Computed values

| formula | space group | case | theory | remark | result |
|---|---|---|---|---|---|
| wurtzite AlN with Sc on 41.7% of the cation sites | - | (0001) film at +1% biaxial strain, one quasi-random Al28Sc20N48 cell, uniform polarization reversal through the layered hexagonal structure | HSE06 on r2SCAN+rVV10 geometries | - | calculated energy band gap (at the transition state) 2.31 eV |
| gas-phase reaction TiCl3Br → TiCl3 + Br | - | - | CCSD(T)//PBE0-D3(BJ) | - | bond dissociation energy at 298 K (as an enthalpy) 312.7 kJ/mol |
| amorphous InGaZnO4 | - | O atom (bonded to 1 In, 1 Ga and 1 Zn; 3.13 Å from the defect) at interstitial H (charge -1; as H on metal; nearest metals In at 1.9 Å, In at 2.0 Å, Zn at 3.3 Å, Zn at 3.3 Å and Ga at 3.3 Å) | HSE06 on r2SCAN geometries | such values missed their lab check; a learned potential made the glass; usually not the lowest form at this charge | nuclear quadrupole coupling constant C_Q of ¹⁷O 6.20 MHz |
| clean TiN(100) | - | reaction SiH(NMe2)3 → SiH(NMe2)2* + NMe2* (dissociative adsorption), 1.16 nm² cell | rev-vdW-DF2//r2SCAN+rVV10 | not checked against measurements; its electronic state is in doubt | ΔE_ads before reaction (negative if bound) -1.05 eV; reaction energy from separated reactants to product -0.89 eV; reaction energy ΔE, separated reactants → product, at the most favorable site found -1.16 eV |
| bare W(110) as against amorphous SiO2 with 4.1 × 10¹⁴ OH/cm² | - | initial uptake of WCl5 after the inhibitor bis(dimethylamino)dimethylsilane (100 Pa; a full layer wherever it stays), precursor at 10 Pa | transition-state theory on rev-vdW-DF2//r2SCAN+rVV10 (no better than guessing on published processes) | this method missed its lab check on sticking probabilities; first steps on ideal surfaces, not a film's selectivity; one patch of a glass that a learned potential made; the slab has a lower form; this approach missed its lab check on selectivity; uptake on W(110) is rough | log10 of the uptake rate ratio of W(110) to SiO2 at 250 °C 7.2 |
| tungsten atom replacing molybdenum next to a missing sulfur atom in a free-standing 2H-MoS2 monolayer | - | - | HSE06 | such sites, shapes and spins missed their lab check | μ_spin, net, at charge -1 1 μ_B; d_NN(W–S), q = -1 2.36 angstrom; Bader (QTAIM) charge of the W atom, q = -1 1.28 e |
| Ru(PF3)4/Ru(0001) adsorption system | - | - | r2SCAN+rVV10//rev-vdW-DF2 | the same calculation in rev-vdW-DF2 missed its lab check; some starts fell apart, so it may be short-lived | E_f (vs. Ru(s), HF(g), PH3(g), H2(g)) -11.10 eV |
| amorphous SiO2 with 4.1 OH/nm² | - | reaction O-H* + Zr(NMe2)4 → O-Zr(NMe2)3* + HNMe2 (Zr(NMe2)4 = tetrakis(dimethylamido)zirconium) at a full inhibitor layer of bis(dimethylamino)dimethylsilane (bound by SiMe2(NMe2)2 + H* → SiC4H12N* + C2H7N; 2.1 per nm²), less one molecule per cell,, 1.45 nm² cell | rev-vdW-DF2//r2SCAN+rVV10 | not checked against measurements; one patch of a glass that a learned potential made; the reference layer relaxed to a lower form; the slab has a lower form | ΔE_r for forming the adsorbed products from the non-interacting reactants -1.82 eV; reaction energy from the separated reactants to the separated products -1.20 eV |
| monoclinic HfO2 | P21/c | N atom occupying an O lattice site neighboring a N atom occupying an O lattice site, charge +2, spin 1, on the O site with 3 Hf at a mean 2.08 Å and the O site with 3 Hf at a mean 2.08 Å, about C1 symmetry, nucleus: Hf with 6 O at 2.03 to 2.27 Å and 1 N at 2.33 Å, 3.11 Å from the atom with the most spin, mean of 2 alike | DD-PBE0 on HSE06 geometries | the isotropic part lacks core polarization | ¹⁷⁷Hf Fermi contact hyperfine interaction 34.0 MHz; ¹⁷⁷Hf dipolar HFC A_dip (A∥ = A_iso + 2A_dip) 3.20 MHz |
| vapor-phase conversion of ZrF4 and Al(CH3)3 into Zr(CH3)F3 and Al(CH3)2F by exchange of ligands | - | - | ωB97X-D3(BJ) | - | entropy of reaction at 298 K and 1 bar 24.2 J/(mol K); ΔZPVE from reactants to products -1.0 kJ/mol |
| TaH2(NH3)Cp2 adsorbed on N-terminated ε-TaN(10-11) | - | - | rev-vdW-DF2 | - | shortest interfacial Ta–N bond, adsorbate Ta to surface N 2.03 angstrom; shortest adsorbate-surface Ta-Ta bond length 3.06 angstrom; shortest interfacial C–Ta bond, adsorbate C to surface Ta 2.34 angstrom; shortest interfacial H–Ta bond, adsorbate H to surface Ta 1.92 angstrom; maximum Ta-C bond length within the adsorbate 2.46 angstrom; max. C-C bond length (adsorbate) 1.55 angstrom |
| hydroxylated α-Al2O3(0001) slab carrying 15.3 bridging OH groups per square nanometer of surface | - | Cl atom (in C3H7Cl2Si; bonded to Si; accepting an H bond from O; one of 2 alike) of the adsorbed product of the step O-H* + Si(nPr)Cl3 → O-Si(nPr)Cl2* + HCl, coverage 0.73 per nm² | PBEsol ΔSCF on r2SCAN+rVV10 geometries | its lab check passed, but had no case like this; the product may have lower forms | Cl 2p3/2 BE (vs. E_vac of the adsorbate-free surface, one-point calibration to experiment) 203.92 eV |
| clean NiSi(010) (Pnma setting, b the shortest axis) | - | C atom (bonded to H and 2 C, and to Si of the surface) of intact adsorbed Pt(MeCp)Me3, coverage 0.89 per nm² | r2SCAN ΔSCF on r2SCAN+rVV10 geometries | not checked against measurements; the thin slab distorts; the surface is metastable, as it has a lower form; partly dissociated, with a bond stretched by over 18%; at best metastable, as a reacted form is lower | core-level C 1s binding-energy shift (relative to C bonded to H, 2 C and Pt in gaseous Pt(MeCp)Me3, 1.41, 1.43 and 2.33 Å from its heavy neighbours, after adding the adsorbate-free surface's work function) -1.00 eV; initial-state part of the C 1s shift (relative to C bonded to H, 2 C and Pt in gaseous Pt(MeCp)Me3, 1.41, 1.43 and 2.33 Å from its heavy neighbours, after adding the adsorbate-free surface's work function) 0.88 eV; final-state (screening) part of the C 1s shift (relative to C bonded to H, 2 C and Pt in gaseous Pt(MeCp)Me3, 1.41, 1.43 and 2.33 Å from its heavy neighbours, after adding the adsorbate-free surface's work function) -1.88 eV |
| AlCl3 adsorbed on a free monolayer of MoSe2 | - | coverage 0.66 per nm², intact | r2SCAN+rVV10 | - | deformation energy of the substrate 0.02 eV; energy cost of distorting the adsorbate from its free geometry to its adsorbed geometry 0.28 eV; interaction energy between the deformed adsorbate and the deformed surface -1.08 eV; nonlocal dispersion contribution to the adsorption energy -0.35 eV; adsorption-induced change in zero-point energy 0.02 eV; maximum harmonic frequency of the adsorbate 568 cm-1 |
| a-Si4O5N2 | - | reaction Si-N + HF → Si-F + H-N of one molecule with one Si-N bond, at one 1.73 Å bond picked as typical, with the attacked Si bonded to 2 O and 2 N, and the leaving N to 3 Si at angles of 131° and 131° to the bond | PBE0-D3(BJ) on r2SCAN+rVV10 geometries | a learned potential made the glass; the attacked bond doesn't fully break | calculated HOMO–LUMO gap of the product cell at Γ 5.89 eV |
| Ge | Fd-3m | in shear on (111) along [-1-12], other stresses relaxed | PBEsol | the same calculation in r2SCAN missed its lab check; in r2SCAN an instability sets in before the peak | ideal shear strength (first maximum of the true stress) 7.72 GPa |
| SiO(ads) → O(ads) + Si(ads) on Mo(110) with 10.7 O atoms per nm² preadsorbed | - | 1.12 nm² cell | rev-vdW-DF2 | the layer has a lower arrangement that the search missed; the saddle has no imaginary mode on a rigid slab; the layer rearranges into a higher form than its reference, and a lower one may exist | r(O···Si) of the scissile bond in the transition structure 2.89 angstrom; net Bader charge of the adsorbate at the transition state -1.00 e; zero-point energy correction to the forward activation energy -0.02 eV |
| non-crystalline Ga-Zn oxide of metal composition Ga:Zn = 1:5 | - | O atom (bonded to 1 Ga and 2 Zn; 2.87 Å from the defect) at an O vacancy holding one H (charge -1; as H on metal; the missing O was bonded to 1 Ga and 3 Zn; nearest metals Zn at 1.4 Å, Zn at 1.9 Å, Zn at 2.0 Å, Ga at 2.3 Å and Zn at 3.3 Å) | r2SCAN | not checked against measurements; a learned potential made the glass; it may ionize in a larger cell; metals trap two of the electrons, and in HSE06 such forms are almost never as stable as charge +1; without the cell's charged background, about 0.2 eV higher per unit of positive charge; with the core hole its sign may differ | O 1s binding energy shift without final-state effects, relative to the O average in the defect-free film -0.37 eV; O 1s BE shift (initial state only, same atom, defective minus pristine) -0.17 eV |
| Cl/Si0.5Ge0.5(100)-(2×1) (one Cl per dimer atom) + 6.5 O(ads) per nm² | - | removal of one surface atom as SiCl(g), 1.23 nm² cell | HSE06//r2SCAN+rVV10 | not checked against measurements; a rebuilt layer, which a real surface needn't reach; an upper bound; one random arrangement of the alloy | lowest removal energy found among the sites, with any ligands supplied by the surface 4.75 eV |
| 3C-CSi | F-43m | Nb atom occupying a C lattice site, charge +1, Nb relaxed off the site, no free-carrier scattering, 1e20 defects/cm³ | r2SCAN + T-matrix and Boltzmann transport | this method missed its lab check on dopants that give free carriers; the defect's scattering is probably a little low | average inverse relaxation time for phonon-defect scattering at 2 THz (force-constant change ΔK only) 0.34 ns⁻¹; average inverse relaxation time for phonon-defect scattering at 3 THz (force-constant change ΔK only) 2.2 ns⁻¹; average inverse relaxation time for phonon-defect scattering at 4 THz (force-constant change ΔK only) 11 ns⁻¹; average inverse relaxation time for phonon-defect scattering at 6 THz (force-constant change ΔK only) 240 ns⁻¹; average inverse relaxation time for phonon-defect scattering at 8 THz (force-constant change ΔK only) 190 ns⁻¹; average inverse relaxation time for phonon-defect scattering at 12 THz (force-constant change ΔK only) 140 ns⁻¹ |
| gas-phase reaction Hf(OMe)3(OiPr) → HfH(OMe)3 + Me2CO | - | - | transition-state theory on ωB97M(2)//PBE0-D3(BJ) | not checked against measurements; the saddle lies below the separated products | log10(k∞/s⁻¹) at 200 °C -7.6; log10(k∞/s⁻¹) at 300 °C -3.9; log10(k∞/s⁻¹) at 400 °C -1.3 |
| SiH(NMe2)3 adsorbed on hydroxylated wurtzite ZnO(10-10), with 3.0 terminal OH, 3.0 bridging OH and 3.0 H2O per nm² | - | coverage 0.75 per nm², intact | r2SCAN+rVV10 | - | shortest donor-H-to-acceptor distance in O-H···N hydrogen bonds from the surface 1.87 angstrom; largest change in Si-N bond length on adsorption 0.028 angstrom; largest change in C-N bond length on adsorption 0.016 angstrom |
| interstitial H near the interface of amorphous HfO2 on amorphous In2O3 | - | 0.9 Å into the amorphous HfO2 from interface 2, bonded to 1 O at charge +1, bonded to 2 In at charge -1, Fermi level at the VBM of amorphous In2O3, against H2 molecules | r2SCAN | one site in one model; not checked against measurements | E_form(q = -1) 3.41 eV |
| an isolated pair of neutral He and Ne atoms | - | lowest electronic state found, classical scattering by the repulsive part of the potential, He striking Ne at rest, by laboratory energy | scalar-relativistic r2SCAN | this method missed its lab check on noble gases' repulsion below 80 eV | nuclear stopping power per unit atomic number density at 120 eV 26.6 eV Å²; nuclear stopping power per unit atomic number density at 360 eV 30.9 eV Å²; nuclear stopping power per unit atomic number density at 1198 eV 33.5 eV Å²; nuclear stopping power per unit atomic number density at 3595 eV 27.7 eV Å² |
| adsorbed Sc atom on Al-terminated ScAl(100) (CsCl type) | - | ideal cut, lowest-energy termination | PBEsol + transition-state theory with r2SCAN vibrations | the same calculation in r2SCAN missed its lab check on pure metals' adatoms; its lowest form is Sc on Al's site plus Al adatom | log₁₀(D_d / cm² s⁻¹) at 300 °C -9.3; decimal logarithm of the thickness-weighted surface mass diffusivity δD in cm³/s at 100 °C in the stoichiometric crystal -30.4; decimal logarithm of the thickness-weighted surface mass diffusivity δD in cm³/s at 300 °C in the stoichiometric crystal -22.9; decimal logarithm of the thickness-weighted surface mass diffusivity δD in cm³/s at 400 °C in the stoichiometric crystal -20.9 |
| amorphous In-Ga-Zn oxide (In:Ga:Zn = 1:1:2) | - | In atom (neighbours O at 2.05, 2.09, 2.11, 2.14 and 2.20 Å; nearest metal Zn at 2.95 Å), defect-free, quenched sample 5 | r2SCAN ΔSCF | not checked against measurements; a learned potential made the glass | indium 3d core-level binding energy minus its mean value in the film without defects -0.02 eV |
| gas-phase reaction Ru(EtCp)Me(CO)2 → Ru(EtCp)Me(CO) + CO | - | - | a collision-limit estimate on ωB97M-V//PBE0-D3(BJ) | not checked against measurements | upper bound on log10(k∞/s⁻¹) at 200 °C -2.5; upper bound on log10(k∞/s⁻¹) at 300 °C 1.1; upper bound on log10(k∞/s⁻¹) at 400 °C 3.7 |
| polar orthorhombic Hf0.5Zr0.5O2 (space group 29) with cation-site Sc at 12.5% and compensating O vacancies on 3.12% of the O sublattice | - | stress-free, one quasi-random Hf14Zr14Sc4O62 cell, single domain, axis 1 the long one and 3 along the polarization as counted from fluorite | r2SCAN | not checked against measurements | piezoelectric tensor component d31 1.5 pm/V; piezoelectric tensor component d32 -4.1 pm/V; piezoelectric tensor component d15 0.1 pm/V; piezoelectric tensor component d24 11.1 pm/V |
| wz-Al0.75Sc0.25N with a cation-site Y concentration of 8.33% | - | (0001) film at +2% biaxial strain, one quasi-random Al32Sc12Y4N48 cell | r2SCAN+rVV10 | - | density 3.525 g/cc; effective polar phonon frequency perpendicular to c 571 cm-1; effective polar phonon frequency along c 442 cm-1 |
| gaseous Si(OMe)2(OEt)⁻ | - | singlet, anion of: ethoxodimethoxosilicon | ωB97X-D3(BJ) | - | shortest center-to-ligand Si-O distance 1.723 angstrom; maximum centre-to-ligand Si–O distance 1.756 angstrom; O-Si-O bond angle (min.) 94 degrees; max. bond angle O-Si-O 101 degrees |
| aqueous conversion of [Mg(C2H4O7P2)(H2O)4]²⁻ (octahedral, singlet, ligand bound by 2 phosphoryl O, protonated at alcohol O) to [Mg(C2H4O7P2)(H2O)3]²⁻ (square pyramidal, singlet, ligand bound by 2 phosphoryl O, protonated at alcohol O) | - | balanced by liquid water; ligand, in any protonation state: 1-hydroxyethane-1,1-diphosphonate | ωB97M-V/SMD//B3LYP-D4 with no outer waters | not checked against measurements | Gibbs energy change under standard-state conditions at 25 °C 10.7 kJ/mol |
| diamond cubic Si | Fd-3m | Tc interstitial defect, net spin 0 μB at charge +1 and 1 μB at charge 0 | r2SCAN | such values missed their lab check | reorganisation energy λ for q = +1, starting at the q = 0 equilibrium geometry 0.02 eV; Huang–Rhys factor on the q = +1 potential energy surface, starting from the q = 0 structure 0.52; effective phonon energy ħΩ in charge state +1, along the +1/0 configuration coordinate 29 meV; reorganisation energy λ for q = 0, starting at the q = +1 equilibrium geometry 0.02 eV; Huang–Rhys factor on the q = 0 potential energy surface, starting from the q = +1 structure 0.52; effective phonon energy ħΩ in charge state 0, along the +1/0 configuration coordinate 29 meV |